Computed values

triclinic TeSe<sub>3</sub>O (P1), point defect I<sub>Se</sub> (site 4 of 6), 1 in 18 by AM05 → total spin moment m<sub>s</sub> of the cell 1.001 Bohr magnetons, largest single-site spin moment (m<sub>max</sub>) 0.254 Bohr magnetons
hexagonal Ni<sub>6</sub>CuIn<sub>5</sub> (P-6m2), point defect Zn<sub>In</sub> (site 2 of 4), 1 in 15 by MACE-MPA-0 (machine-learned potential) → ΔE<sub>sub</sub> 0.0 eV
chalcopyrite-type CuPN<sub>2</sub> by DD-r²SCANH → computed widest band gap in the vicinity of the Fermi level 3.607 eV, computed energy of the lowest unoccupied state relative to the highest occupied state 3.607 eV
TiP2O6F2 (P-3m1), sheet, 3 layers by r²SCAN+D3(BJ) → conduction band minimum below the vacuum level 5.4 eV
trigonal Ga<sub>5</sub>Al<sub>3</sub>TeSe<sub>7</sub> (P3m1), point defect Br<sub>Se</sub> (site 3 of 7), 1 in 21 by vdW-DF2 (remark: doubtful: the moment doesn't fit the electron count, so bands are partly filled on this k-mesh) → total spin moment m<sub>s</sub> of the cell 0.525 Bohr magnetons, largest single-site spin moment (m<sub>max</sub>) 0.021 Bohr magnetons
hexagonal La<sub>2</sub>Ni<sub>2</sub>GeSi (P-6m2), neutral point defect V<sub>Ge</sub>, 24-atom cell by AM05 → density of states N(E) averaged over approximately E<sub>F</sub> ± 0.4 eV 0.931 states/eV per atom
Ni2GaO4 (I41/amd), Pt substituting for Ni, 1 in 8 by r²SCAN+rVV10 → density of states N(E) averaged over approximately E<sub>F</sub> ± 0.4 eV 0.309 states/eV per atom, degree of spin polarisation around E<sub>F</sub> 70.11 %, total spin moment m<sub>s</sub> of the cell 12 Bohr magnetons, largest single-site spin moment (m<sub>max</sub>) 1.609 Bohr magnetons
orthorhombic TiV<sub>5</sub>(100) surface (Cmmm), 6.5 Å film by r²SCAN+D3(BJ)-ATM → surface formation energy 2.8 J m⁻²